When brownmillerite-type Ca2Co2O5 in Pbcm is calculated with r2SCAN+U, the μ_0M_s is 0.22 T and the spin polarization ratio at the Fermi level is -81 %.